Simulation summary

Formula, Symmetry, Functional, ΔEf [eV atom⁻¹]
Sn3Rh4ScSr2, No. 115, r2SCAN, -0.75
GaNiMgSr, No. 160, r2SCAN, -0.24
Al3GaLa2, No. 69, r2SCAN, -0.60
Ag9Cu, No. 123, r2SCAN, 0.03